DFT results

crystal, space group, case, functional, remark, isotropic ⁷⁷Se hyperfine coupling constant [MHz], ⁷⁷Se anisotropic HFCC A_dip (A∥ = A_iso + 2A_dip) [MHz]
diamond cubic Si, "Fd-3m, No. 227", "selenium–gold defect pair (Se_Si–Au_Si), charge +1, spin 1, about C3v symmetry, nucleus: Se with 3 Si at 2.42 to 2.43 Å and 1 Au at 2.74 Å, part of the defect, 2.74 Å from the atom with the most spin", PBEsol on HSE06 geometries, the ground state is unsure; the isotropic part lacks core polarization; in a test radical the isotropic part was over 25% off the all-electron value, -10.1, -2.07